formula	symmetry	functional	result
orthorhombic NaLiFe(PO4)F	Pnma	r²SCAN+U shifted to the HSE06 gap	refractive index at long wavelengths 1.61; electronic permittivity 2.59; refractive index at 589 nm 1.63; birefringence at long wavelengths 0.007; birefringence at 589 nm 0.008; Abbe number 59
cubic Pr3Tl	Pm-3m	DFT (r2SCAN)	wavelength (dip in reflectance) 410 nm; reflectance (dip in reflectance) 40 %
K2NiO2	I4/mmm	r²SCAN+U	electron effective mass 15.00 electron masses
rhombohedral Mg4Ag2Zn	R-3m	DFT (r2SCAN)	interband ε2 (0.5 eV) 92; interband ε2 (0.75 eV) 56; interband ε2 (1 eV) 31; interband ε2 (1.25 eV) 25; interband ε2 (1.5 eV) 23; interband ε2 (2 eV) 27
rhombohedral K2TlNiF6	R-3	r²SCAN+U	sizes of spin moments (with spin-orbit coupling, Ni) 1.71 μB
Ba4Al3Si	Pmm2	DFT (r2SCAN)	mean Bader basin volume (Ba) 34.0 Å³; mean Bader basin volume (Al) 38.1 Å³; mean Bader basin volume (Si) 43.1 Å³
BaZnIrO5	C2/c	DFT (r2SCAN)	field gradient Vzz (Ba) 17.2 ×10²¹ V/m²; field gradient's asymmetry (Ba) 0.48; quadrupole coupling size (Ba) 98.1 MHz; highest NQR line (Ba) 50.9 MHz; field gradient Vzz (Zn) 2.71 ×10²¹ V/m²; field gradient's asymmetry (Zn) 0.39
triclinic C12H19Ga	P-1	r²SCAN+rVV10	mean Bader charge (Ga) 1.31 e; mean Bader charge (C) -0.13 e; mean Bader charge (H) 0.01 e
orthorhombic Y2AuGa	Amm2	DFT (r2SCAN)	field gradient Vzz (Ga) 4.84 ×10²¹ V/m²; field gradient's asymmetry (Ga) 0.46; quadrupole coupling size (Ga) 20.0 MHz; highest NQR line (Ga) 10.3 MHz
antifluorite diberyllium boride	-	DFT (r2SCAN)	interband ε2 (3 eV) 0.10; interband ε2 (5 eV) 0.07
tetragonal BaPdAuGaSn	P4/nmm	DFT (r2SCAN)	electrons per atom (filled shells, Sn 5p) 3.0; band centre from the Fermi level (filled shells, Sn 5p) -2.58 eV
hexagonal URu3B2	P6/mmm	DFT (r2SCAN)	sizes of spin moments (with spin-orbit coupling, U) 1.39 μB; sizes of spin moments (with spin-orbit coupling, Ru) 0.15 μB; net spin moment (with spin-orbit coupling) 1.14 μB per formula unit
Cs5AgSb2	R-3m	r²SCAN+rVV10	electron density of states mass 1.1 m_e; effective density of conduction states at 300 K 2.8e+19 per cm³; distance to the next conduction band 0.00 eV; hole mass 1.0 m_e; hole density of states mass 2.1 m_e; effective density of valence states at 300 K 7.4e+19 per cm³
K2Zn2(SO4)3	P213	DFT (r2SCAN)	bulk modulus 62 GPa
BaIr4Ge6	I-42m	DFT (r2SCAN)	nearest neighbours (Ir–Ge) 2.42 Å; nearest neighbours (Ba–Ir) 3.22 Å
orthorhombic Sc2Ni3Si2	Pbam	DFT (r2SCAN)	volume 13.9 Å³ per atom
HgGeI4	C2/m	r²SCAN+rVV10	hole mass (along b) 0.50 m_e; hole mass (at 5° from a) 0.95 m_e; hole mass (at 5° from the normal to the ab plane) 3.7 m_e
monoclinic Tl8HgO4	C2/m	r²SCAN+rVV10	interband onset 0.64 eV; sunlight absorbed by an opaque piece 67 %; daylight through a 10 nm film 47 %; width of hyperbolic range 0.00 eV; mean interband ε2 from 800 to 2500 nm 4.8
orthorhombic YbGa2Se4	Cccm	hybrid DFT (HSE06)	computed least direct gap 1.73 eV; computed band gap with spin-orbit coupling 1.18 eV; computed least direct gap with spin-orbit coupling 1.18 eV
tetragonal SrHBr (strontium hydride bromide)	P4/nmm	DFT (r2SCAN)	electron density of states mass 0.55 m_e; effective density of conduction states at 300 K 1e+19 per cm³; distance to the next conduction band 0.62 eV; hole mass 0.95 m_e; hole density of states mass 1.1 m_e; effective density of valence states at 300 K 3e+19 per cm³
La4ON2	R-3m	r²SCAN+rVV10	interband ε2 (3 eV) 4.6; interband ε2 (5 eV) 3.9
monoclinic Bi3MnSe6	P21/m	r²SCAN+rVV10	nearest neighbours (Mn–Se) 2.48 Å; nearest neighbours (Bi–Se) 2.74 Å
ScInTeO6	P-31c	DFT (r2SCAN)	distance to the next valence band 0.00 eV
CaLaNi6Pd2B2	P6/mmm	DFT (r2SCAN)	field gradient Vzz (Pd) -5.35 ×10²¹ V/m²; field gradient's asymmetry (Pd) 0.00; quadrupole coupling size (Pd) 85.4 MHz; highest NQR line (Pd) 25.6 MHz; field gradient Vzz (B) -0.48 ×10²¹ V/m²; field gradient's asymmetry (B) 0.00
tetragonal PdPt4Zn5	P4/mmm	DFT (r2SCAN)	plasma frequency 7.24 eV; rms Fermi velocity 11.8 ×10⁵ m/s; resistivity times mean free path 11.8 ×10⁻¹⁶ Ω m²; lowest plasma frequency 6.78 eV; highest plasma frequency 8.09 eV; resistivity times mean free path along best axis 10.0 ×10⁻¹⁶ Ω m²
orthorhombic In5P3Te3	Pmm2	hybrid DFT (HSE06)	computed least direct gap 0.31 eV; computed band gap with spin-orbit coupling 0.29 eV; computed least direct gap with spin-orbit coupling 0.29 eV
tetragonal Ag4Zn4Al	I4/mmm	DFT (r2SCAN)	elastic constant (C11) 153 GPa; elastic constant (C12) 68.0 GPa; elastic constant (C13) 100 GPa; elastic constant (C33) 112 GPa; elastic constant (C44) 61.7 GPa; elastic constant (C66) 30.8 GPa
monoclinic C6H7NS	Pc	r²SCAN+rVV10	mean Bader charge (C) 0.00 e; mean Bader charge (H) 0.24 e; mean Bader charge (N) -1.21 e; mean Bader charge (S) -0.48 e
tetragonal KAgAu2F8	I-4	r²SCAN + spin-orbit coupling	valence spin splitting 7 meV; conduction spin splitting 7 meV
PdGeTeS2	C2/m	r²SCAN+rVV10	mean Bader basin volume (Pd) 20.7 Å³; mean Bader basin volume (Ge) 14.9 Å³; mean Bader basin volume (Te) 31.4 Å³; mean Bader basin volume (S) 27.1 Å³
Na2CO3	P63/mmc	DFT (r2SCAN)	electron density of states mass 0.61 m_e; effective density of conduction states at 300 K 1.2e+19 per cm³; distance to the next conduction band 1.41 eV; hole mass 2.3 m_e; hole density of states mass 3.2 m_e; effective density of valence states at 300 K 1.5e+20 per cm³
monoclinic C4H14Cl4HgN2	P21/c	r²SCAN+rVV10	elastic constant (C11) 41.1 GPa; elastic constant (C12) 13.5 GPa; elastic constant (C13) 19.0 GPa; elastic constant (C22) 33.4 GPa; elastic constant (C23) 16.8 GPa; elastic constant (C33) 26.8 GPa